Calculated properties

rev-vdW-DF2 gives SiH2I2* → SiH2I* + I* on Si-terminated C54-TiSi2(111) with 15.4 F/nm² preadsorbed (1.36 nm² surface supercell) (remark: this method missed its lab check on clean surfaces' barriers; the surface itself rearranges; the layer rearranges into a lower form than its reference; the layer has a lower arrangement that the search missed; counts from the reactant's rearranged layer; the top may be too high, as its layer is in a higher form than the reactant's; may include a further rebuilding of the surface) an energy barrier for the surface reaction from the adsorbed initial state of 2.41 eV. RPBE//r2SCAN+rVV10 gives the removal of one surface atom as NbH(g) on NbN(100) surface carrying 15.5 adsorbed hydrogen atoms per nm², with no adsorbates beforehand (surface unit cell of 0.78 nm²) (remark: not checked against measurements; a rebuilt layer, which a real surface needn't reach; an upper bound) a removal energy at the easiest site found, with any ligands taken from the surface of 7.39 eV. DFT-r2SCAN predicts that an O atom (bonded to 2 In and 1 Zn at 2.00 to 2.08 Å) in amorphous 5:1:3 indium-gallium-zinc oxide (defect-free, melt-quenched sample 5) (remark: such values missed their lab check; a learned potential made the glass) has a ¹⁷O NMR quadrupolar coupling parameter C_Q of 5.54 MHz and a ηQ of 0.32. r2SCAN ΔSCF on r2SCAN+rVV10 geometries predicts that a Cl atom (bonded to Sn; Cl-Sn 2.33 Å; one of 3 alike) of intact adsorbed SnCl4 on TMS-functionalized α-cristobalite SiO2(101) with 2.4 O-TMS and 2.4 OH per nm² (at a coverage of 0.61/nm²) (remark: its lab check passed, but had no case like this; one of several forms of this termination) has a Cl 2p3/2 binding energy (referenced to the vacuum level of the adsorbate-free surface, calibrated to one measured line) of 204.45 eV. rev-vdW-DF2 predicts that the reaction Sc(Me-amd)3* → Sc(CH3NC(CH3)NCH2)(Me-amd)2* + H* on Al/Sc-terminated Al3Sc(111) precovered with 2.5 CH3CH(CH2)CH3 per nm² (2.03 nm² cell, Me-amd: N,N'-dimethylacetamidinate) has a C–H distance in the transition state, breaking bond of 1.70 Å, a rigid-slab imaginary frequency at the first-order saddle point, given as a positive number of 763 cm⁻¹, a net charge on the adsorbate at the saddle point (Bader partitioning) of -1.35 e and a zero-point energy correction to the forward activation energy of -0.24 eV. harmonic transition-state theory on RPBE//rev-vdW-DF2 predicts that the elementary step Rh(acac)(CO)2* → Rh(CO)2* + acac* on Rh(211) predosed with Si to 4.5 per nm² (1.78 nm² cell, acac: acetylacetonate) (remark: the saddle has no imaginary mode on a rigid slab; an earlier saddle may be higher; may be too fast, as any rise to the separated fragments isn't counted) has a log10 kf(200 °C) in s⁻¹ of 8.2, a log10 kf(300 °C) in s⁻¹ of 8.9, a log10 kf(400 °C) in s⁻¹ of 9.5 and a log10 of the reaction probability per incident gas molecule at 300 °C of -4.3. LAK ΔSCF on r2SCAN geometries predicts that an O atom (neighbours Ga at 1.91 Å (which has 3 O), Zn at 1.97 Å (4 O), In at 2.20 Å (6 O), Zn at 2.24 Å (5 O); 2.88 Å from the defect) at an O vacancy holding one H (charge -1; as H on metal; the missing O was bonded to 1 In, 1 Ga and 1 Zn; nearest metals Zn at 1.7 Å, In at 1.9 Å, Ga at 2.3 Å, Ga at 2.6 Å and Ga at 3.1 Å) in InGaZnO4 (amorphous) (remark: not checked against measurements; a learned potential made the glass; it may ionize in a larger cell; metals trap two of the electrons, and in HSE06 such forms are almost never as stable as charge +1; without the cell's charged background, about 0.2 eV higher per unit of positive charge) has an O 1s core-level shift (CLS) from the mean O binding energy in the pristine film of -0.09 eV. TASK on r2SCAN geometries gives F-43m CdTe containing 9.0×10²⁰ cm⁻³ of Cu_Cd defects (6.25% of Cd sites) (periodically arranged neutral impurities, cell dimensions from r2SCAN+rVV10 for the undoped crystal, no spin-orbit interaction) (remark: not checked against measurements) a shift of the valence band maximum on doping, referenced to the host atomic cores of 0.214 eV, a VBM spectral weight of 81 %, a Cu contribution to the valence band maximum of 19 %, a VBM spin splitting (minority − majority) of 0.068 eV, a CBM energy of the doped crystal relative to the pristine CBM, after alignment at the host cores of 0.038 eV and a retained spectral weight at the conduction band minimum (CBM) of 100 %.